At the r2SCAN shifted to the HSE06 gap level, Sc2AgLiSe4 (P2/m, no. 10) shows a refractive index along c* at a wavelength of 589 nm of 2.88, a refractive index at 589 nm for light polarized along b of 3.15 and a n (E ∥ a, λ = 589 nm) of 3.16.